Compound & Case & Functional & Lattice constant a [Å] & Mean distance from the doped site to its 6 nearest neighbours [Å] & Change in volume per atom [%] \\
\hline
elpasolite K2LiAlH6 & Zn(Li) defect, substitution level 1/4 & r²SCAN & 7.787 & 2.079 & 0.920 \\